Computed values

unsupported 8-cation-layer (101) slab cleaved from ferroelectric o-ZrO2 (Pca21), polar axis c, with 1 H2O taken up on each face per 37 Å² cell by r2SCAN+rVV10 (remark: not checked against measurements; it may have no barrier to the lower form; sensitive to the arrangement of H; only metastable) => electron potential energy in vacuum outside the positive polar surface minus that outside the negative one -2.02 eV, ionization potential change ΔI compared with the bare slab (bulk valence band top to vacuum level, both faces averaged) 0.29 eV
unsupported 8-cation-layer (011) slab cleaved from ferroelectric o-HfO2 (Pca21), polar axis c, with 1 × (NH2⁻ added on the positive face and H⁺ added on the negative face) per 37 Å² cell by PBEsol on r2SCAN+rVV10 geometries (remark: not checked against measurements; sensitive to the arrangement of H) => electron potential energy in vacuum outside the positive polar surface minus that outside the negative one 0.83 eV